Within r2SCAN, TiPbAg₂O₄ (space group P-3m1, no. 164) (under an applied pressure of 4 GPa) is found to have a net magnetic moment of 0.1 μB per atom. Within AM05, Ba2TiMnSb4 (space group I-4m2) (remark: doubtful) is found to have a net magnetic moment of 0.4 μB per atom.